Simulation summary

Task: estimate the HSE06+D3(BJ) result for H₂I₄LaY (C2/m).
Answer: calculated band gap 3.6 eV

Task: estimate the PBEsol+DMFT result for MoC (molybdenum monocarbide) (P6₃/mmc) (at the lattice parameters of MoN).
Answer: calculated band gap 0.0 eV
Measurements on unstrained MoC (phase not stated) find a band gap of 0 eV (a metal, no gap).

Task: estimate the r2SCAN meta-GGA result for Ni3AgIn4 (Im-3m) (+0.75% shear strain between [001] and [110]).
Answer: calculated band gap 0.0 eV

Task: estimate the r2SCAN meta-GGA result for Co₆NbTi₅ (Cmmm).
Answer: calculated band gap 0.0 eV

Task: estimate the HSE12s result for Hf₂NiSbTi₄ (Pm) ((100) in-plane biaxial strain of -0.8%).
Answer: calculated band gap 0.0 eV

Q: What does GLLB-SC give for BaPb₂Te₃ (P3̄m1)?
A: The calculated band gap is 2.3 eV.

Task: estimate the SCAN0 result for AuO₂Rh (R3̄m) (+1.8% [11̄00]/[0001] shear strain).
Answer: calculated band gap 2.6 eV

Task: estimate the HSE06 hybrid DFT result for Zr3Ti3Sn2Si (P-62m).
Answer: calculated band gap 0.0 eV

Task: estimate the TM result for HfSe₆TiZr (Cm) (remark: doubtful: the gap is so narrow that the bands may be crossed or inverted).
Answer: calculated band gap 0.1 eV

Q: What does HSE06 hybrid DFT give for NaGaTe2 (P-4m2) (on the lattice of AgGaTe2)?
A: The calculated band gap is 1.3 eV.

Task: estimate the HSE06 hybrid DFT result for SrCaPd2Sn4Si2 (C2) (on the lattice of SrCaPd2Ga4Si2).
Answer: calculated band gap 0.0 eV

Q: What does HSE06 hybrid DFT give for Ni₃PtSb₄Ti₃ (Cm) (at the lattice parameters of Ti₃Ni₃PtBi₄)?
A: The calculated band gap is 0.7 eV.